DFT results

Calculations on the rearranged defect that replaces one Si with N in PdSi [#62] with PBEsol (remark: not checked against measurements; may depend on the cell's size) yield a formation energy relative to that of off-center N on Si's site of -0.69 eV.